DFT results

Within LDA, orthorhombic Ag₅PdSn₂ (Pmm2, No. 25) is found to have a density of states within about 0.2 eV of the Fermi level of 0.282 states/eV per atom.

monoclinic HfSiC₂ (Cm, No. 8) (+2.25% [010]/[100] shear strain) was studied in PET-OMAD-S (machine-learned potential), where its energy relative to the unstrained cell equals 1.373 meV/atom and its shear stress equals 1.454 GPa.

Within LDA (VWN), HgAsSe2 (R-3m) is found to have a density of states within about 0.2 eV of the Fermi level of 0.489 states/eV per atom and a mean Fermi velocity of 6.979 10⁵ m/s.

Within HSE06@PBE, In3GaTe4 (P3m1) is found to have a theoretical band gap of 0.71 eV.

Within PBEsol, orthorhombic GeSiO₄ (Fmmm, No. 69) (external pressure of 4 GPa) is found to have a volume of 18.8 Å³/atom.

Within PBE+U, monoclinic lead cobalt tungstate (C2/m, No. 12) is found to have a formation energy of -1.77 eV/atom.

Within PBEsol, cubic tantalum monocarbide (F4̄3m, No. 216) (+4.5% [001]/[110] shear strain) is found to have a density of states within about 0.2 eV of the Fermi level of 0.365 states/eV per atom, a mean Fermi velocity of 6.857 10⁵ m/s, an energy relative to the unstrained cell of 7.726 meV/atom and a shear stress of 3.966 GPa.

hexagonal LiBaP (P6̄2m, No. 189) (ε_biax = +1.6% in the (0001) plane) was studied in PBEsol, where its lowest optical phonon at the zone centre (negative if imaginary) equals 66.63 cm⁻¹.